According to HSE06, Cd2Pb4S3Se3 in C2/m (uniaxial strain ε = +0.75% along [010]) (remark: without LO-TO splitting) has a highest zone-center phonon of 209 cm-1. According to SOGGA, purple gold (AuAl2) has a lowest optical phonon at the zone centre (negative if imaginary) of 233.5 cm⁻¹. At the MS-PBEl level, MgZn4Te5 in I-4m2 shows a hole mass (harmonic mean over directions) of 0.254 m_e. At the r2SCAN level, PtFrClF5 in Cm shows a transverse speed of sound in a polycrystal of 0.820 km/s and an elastic Debye temperature of 99.33 K.